Calculated properties

Task: estimate the r²SCAN+rVV10 result for Hf2Sc6Mg3Te16 (No. 160).
Answer: density 5.33 g/cm³ and cohesive energy 4.33 eV/atom

Q: What does r2SCAN give for the (32-1) facet of InBe2Si2N5 (No. 5)?
A: The surface energy is 2.26 J/m2.

Q: What does RPBE give for Ga7Cu2Co (No. 128) (slab: large) (remark: −0.04 eV on another face)?
A: The adsorption energy of H by RPBE is -0.41 eV.

Task: estimate the r²SCAN+U result for the (110) facet of zinc-blende CoO (on: cation).
Answer: adsorption energy of H2O on a metal or metalloid ion -1.19 eV, adsorption energy of NH3 on a metal or metalloid ion -1.38 eV and adsorption energy of H2O on a metal or metalloid ion less that of NH3 0.18 eV

When ZnB2O4 (phase not stated) is measured, the density is 4.2 g/cm³ (single crystal).
Q: What does r²SCAN+U give for ZnB2O4 (No. 82)?
A: The density is 4.32 g/cm³.

Q: What does r2SCAN give for the (10-11) surface of AlB2-type VB2 (P6/mmm)?
A: The adsorption energy of whole H2O in r2SCAN is -0.60 eV.

In experiments on W2N (Fm-3m), the formation enthalpy is -17 kcal/mol (298 K).
Task: estimate the r2SCAN result for W2N (No. 194).
Answer: formation energy -0.25 eV/atom

Q: What does HSE06 give for Ac4Ti3O12 (P63)?
A: The theoretical least direct gap is 4.53 eV and the theoretical band gap with spin-orbit coupling is 4.45 eV.

Q: What does r2SCAN give for a dilute Cu impurity in TaHf3C4 (No. 221)?
A: The heat of solution of Cu is 2.39 eV, the heat of solution of Cu at saturation is 2.39 eV, the change of volume by one atom of Cu is 9.0 Å³ and the excess of the heat at saturation over that from the element is 0.00 eV.

Task: estimate the the study of a defect in HSE06 (with r²SCAN+rVV10's lattice and size correction) result for an interstitial H atom in Al3AsP2 (No. 36).
Answer: defect's donor level by HSE06, below the conduction-band bottom 1.39 eV, defect's acceptor level by HSE06, above the valence-band top 1.18 eV, defect's deepest level by HSE06, from the nearer band edge 1.18 eV and formation energy of interstitial H⁺ at the valence-band top, from H2 gas, by HSE06 1.00 eV

Q: What does NEVPT2 give for Mg2ZnAs2 (P3m1)?
A: The energy of Co²⁺'s ⁴T1(F) band is 0.67 eV and the energy of Co²⁺'s ⁴T1(P) band is 2.22 eV.

Task: estimate the r2SCAN result for V6WRu (P4/mmm).
Answer: formation energy -0.20 eV/atom

Task: estimate the r2SCAN result for V6LiO7 (No. 148).
Answer: formation energy -2.34 eV/atom

Q: What does HSE06 give for Ca2LaZn2Si2O12As (No. 142)?
A: The theoretical least direct gap is 4.68 eV.

Task: estimate the r2SCAN result for In7HfGe7BO28 (P1).
Answer: density 5.86 g/cm³, energy above competing phases 51 meV/atom and cohesive energy 5.04 eV/atom

Task: estimate the r2SCAN result for YNdB2N4 (No. 155).
Answer: density 5.50 g/cm³ and energy above competing phases 24 meV/atom